Calculated properties

Ru2ZnSi (Cmcm) by r2SCAN => density of electronic states at εF 0.82 per eV per atom
barium niobium gallium silicate (Ba₃Ga₃NbSi₂O₁₄) (#150) by r2SCAN => niobium 4d occupation number per atom 2.5, centre of gravity of the occupied Nb 4d states with respect to the top of the valence band -3.12 eV, silicon 3p occupation number per atom 0.9, centre of gravity of the occupied Si 3p states with respect to the top of the valence band -3.60 eV, oxygen 2p occupation number per atom 5.1, centre of gravity of the occupied O 2p states with respect to the top of the valence band -1.93 eV
ScNi₃Al₂ (#191) by r2SCAN => enthalpy of formation -0.56 eV/atom
ScFeRh₂ (#225) by r²SCAN + spin-orbit coupling => orbital moment μL of Fe for spins parallel to the a axis 0.063 μ_B, orbital moment μL of Rh for spins parallel to the a axis 0.039 μ_B
ScZrS₃ (#188) by r2SCAN => λ at the reflectance dip 670 nm, reflectivity at the bottom of the spectral dip 18 %
UIrPt₄ (#216) by r2SCAN => saturation magnetisation μ_0M_s 0.026 T, spin polarization at EF 47 %
chalcopyrite silver indium disulfide by r2SCAN => C11 70.8 GPa, C12 53.3 GPa, C13 53.2 GPa, C33 69.0 GPa, C44 21.1 GPa, C66 23.3 GPa
Ca₂Ni₃PtSb₄ (#115) by r2SCAN => antimony 5p occupation number per atom 3.8, occupied Sb 5p band center relative to the Fermi level -3.79 eV
Ag4Ga2Al (P-1) by r2SCAN => silver 4d occupation number per atom 9.8, occupied Ag 4d band center relative to the Fermi level -5.45 eV, gallium 4s occupation number per atom 1.3, occupied Ga 4s band center relative to the Fermi level -6.28 eV, gallium 4p occupation number per atom 2.4, occupied Ga 4p band center relative to the Fermi level -3.84 eV
CaFeZrNbO₇ (#15) by r²SCAN+U => EFG tensor eigenvalue Vzz for Ca -1.14 ×10²¹ V/m², EFG asymmetry parameter η at the Ca site 0.43, size of the Ca NMR quadrupolar coupling CQ 1.13 MHz, maximum calcium nuclear quadrupole resonance (NQR) frequency 0.237 MHz, EFG tensor eigenvalue Vzz for Zr 6.61 ×10²¹ V/m², EFG asymmetry parameter η at the Zr site 0.15
MgMnV₂O₆ (#15) by r²SCAN+U => net magnetization 0.70 μB per atom
LaIr₂SnSb (#129) by r2SCAN => antimony 5p occupation number per atom 3.2, occupied Sb 5p band center relative to the Fermi level -4.39 eV